DFT results

reaction Ti(CH3CH(CH3)O)* + H* → Ti* + CH3CH(CH3)OH* on N/Ti-terminated TiN(100) by harmonic transition-state theory on optB88-vdW//rev-vdW-DF2 (remark: the same calculation in rev-vdW-DF2 missed its lab check on barriers; the saddle is only one stage's, and another may be higher; DFT didn't follow the whole path) => log10 of the forward rate coefficient in s⁻¹ per surface site at 200 °C, for unit coverages of the reactants -5.2, log10 of the forward rate coefficient in s⁻¹ per surface site at 300 °C, for unit coverages of the reactants -2.1, log10 of the forward rate coefficient in s⁻¹ per surface site at 400 °C, for unit coverages of the reactants 0.1, log10 of the site-normalized backward rate constant in s⁻¹ at unit coverages, 300 °C 12.8
loss of one H atom from adsorbed CH3N(CH)CH2CN(CH3)CH3 to the Co(0001) surface, leaving CH3N(CH)CH2CN(CH2)CH3* and H* by harmonic transition-state theory on r2SCAN+rVV10//rev-vdW-DF2 (remark: the same calculation in rev-vdW-DF2 missed its lab check on barriers; its magnetic state may differ from rev-vdW-DF2's) => log10 of the rate constant of the forward reaction in s⁻¹ at 200 °C 3.8, log10 of the rate constant of the forward reaction in s⁻¹ at 300 °C 5.4, log10 of the rate constant of the forward reaction in s⁻¹ at 400 °C 6.5, log10 of the site-normalized backward rate constant in s⁻¹ at unit coverages, 300 °C 2.8
hcp Ru, substitutional Be by r2SCAN (remark: the same calculation in PBEsol missed its lab check) => lowest principal value of the force dipole tensor (positive when it dilates the crystal) -6.6 eV, intermediate eigenvalue of the elastic dipole tensor (positive for lattice expansion) -6.6 eV, maximum eigenvalue of the elastic dipole tensor Pij (positive = expansive) -5.5 eV
the reaction cyclo[CH(Si)CHCHCHCH]* → (Cp)* + Si* on Si-terminated PtSi(011) (axes b < a < c) by optB88-vdW//rev-vdW-DF2 (remark: the same calculation in rev-vdW-DF2 missed its lab check) => activation energy (Ea) relative to the adsorbed reactant state 0.65 eV
otherwise hydrogen-terminated Si(110) surface, band of the Si-H stretch of SiH bonded to three Si (one mode per cell) at the reacting site after the step SiH3* → SiH* + H2(g) (at two bonded surface atoms (Ge-SiH3 and Ge-H)), cell area 1.3 nm² by r2SCAN+rVV10 (remark: the product may have lower forms) => average bond length for the stretching mode 1.492 Å, bond-projected interatomic force constant in Cartesian coordinates 16.0 eV/Å²
amorphous Al2O3 with 7.2 OH per nm², reaction OH* + nPrCOOH → C4H7O2* + H2O (nPrCOOH = butanoic acid), 1.11 nm² cell by optB88-vdW//r2SCAN+rVV10 (remark: not checked against measurements; one patch of a glass that a learned potential made; the slab has a lower form) => E(adsorbed products) − E(separated reactants) -1.14 eV, reaction energy from the separated reactants to the separated products, with the surface annealed -0.93 eV
a-InGaZnO4, In atom (neighbours O at 2.05, 2.11, 2.12, 2.27 and 2.33 Å; nearest metal Zn at 3.10 Å; 2.47 Å from the defect) at interstitial H (charge 0; as H on metal; nearest metals Zn at 1.8 Å, Zn at 2.4 Å, Ga at 2.4 Å, In at 2.5 Å and In at 2.9 Å) by r2SCAN (remark: a learned potential made the glass; this method's Ga and In couplings were 30 to 70% too small in two measured radicals; the isotropic part lacks core polarization; this form is never the stable one in HSE06) => Fermi contact term for ¹¹⁵In -97.0 MHz, ¹¹⁵In hyperfine coupling tensor principal component (smallest in magnitude) -90.0 MHz, intermediate-magnitude principal value of the ¹¹⁵In hyperfine tensor -99.0 MHz, largest-magnitude principal value of the ¹¹⁵In hyperfine tensor -102 MHz
non-crystalline In–Ga–Zn oxide with [In]:[Ga]:[Zn] = 1:3:2, O atom (bonded to 1 In, 1 Ga and 2 Zn; 3.69 Å from the defect) at an O vacancy holding one H (charge -1; as H on metal; the missing O was bonded to 1 In, 1 Ga and 2 Zn; nearest metals Ga at 1.5 Å, Zn at 1.9 Å, Zn at 2.6 Å, In at 2.7 Å and Ga at 3.6 Å) by r2SCAN (remark: such values missed their lab check; a learned potential made the glass; it may ionize in a larger cell; metals trap two of the electrons, and in HSE06 such forms are almost never as stable as charge +1; the sign means little, as η is near 1) => C_Q(¹⁷O) 3.16 MHz, η (EFG) 0.92
R-stacked bilayer MoSe2 sliding from the AbA BcB to the AbA CaC configuration, under a normal load of 0.5 GPa, stacking sequence read from the bottom, uppercase = anion by HSE06-D3(BJ) on r2SCAN+rVV10 geometries (remark: not checked against measurements) => change in the vacuum-to-vacuum electric potential difference, top minus bottom 107.0 mV, switchable 2D sheet polarization (half the size of the change in dipole per area normal to the plane) 0.474 pC/m
cubic InP in F-43m, As replacing In, 1E20 defects/cc, defect charge +2, free-carrier scattering off by HSE06 (partly with r2SCAN force constants) + T-matrix and Boltzmann transport (remark: the same calculation in r2SCAN missed its lab check on dopants that give free carriers; the defect's scattering is probably a little low) => average rate of phonon scattering by defects at 0.5 THz 0.014 ns⁻¹, average rate of phonon scattering by defects at 1 THz 0.31 ns⁻¹, average rate of phonon scattering by defects at 1.5 THz 4.7 ns⁻¹, average rate of phonon scattering by defects at 2 THz 48 ns⁻¹, average rate of phonon scattering by defects at 3 THz 83 ns⁻¹
splitting of surface-bound CH3Cl into surface-bound CH3 and one chlorine adatom on the (001) face of beta-Mo2N terminated by molybdenum and nitrogen by rev-vdW-DF2 (remark: this method missed its lab check) => activation energy (Ea) relative to the adsorbed reactant state 0.46 eV, transition-state energy relative to the gas-phase reactant -0.30 eV
single Re atom on freestanding pristine monolayer 1T-HfS2 by HSE06+rVV10 on r2SCAN+rVV10 geometries (remark: not checked against measurements) => penetration barrier through the sheet from the landing site 1.95 eV